Calculated properties

With r²SCAN, we obtain for one impact of a neutral 25 eV Ne atom on a-Si3N4 with F and NH after structural rearrangement (normal incidence, aim point 0.1 Å from the highest-lying Si, line–atom distances 0.69 Å (F, 0.6 Å above top) and 0.10 Å (Si, 0.8 Å below top), 0 K slab, at the peak of the force on the projectile) (remark: not checked against measurements; one trajectory, not a mean; a learned potential made the glass) a PE vs. resting slab + distant projectile of 9.66 eV.